With PBE, we obtain for AlAsIn2Sb2 in C2/m an average of the 2 shortest interatomic distances from the As site of 2.497 Å.